First-principles data

Compound; Space group; Case; Method; Calculated band gap [eV]; expt.
Ga2InN3; I-4m2, no. 119; -1.5% uniaxial strain parallel to [001]; HSE06 hybrid DFT; 1.86; -
Sn4TiS4Se6; P3m1; +1.5% biaxial strain in the (0001) plane; HISS; 1.37; -
CrB-type ScSi; -; external pressure of 2.5 GPa; HSEsol; 0.00; ScSi (Cmcm) at ambient pressure: band gap = 0 eV (metallic, no gap)
ordered PbHf0.5Ti0.5O3; Cm, no. 8; -; HSE06 hybrid DFT; 2.86; -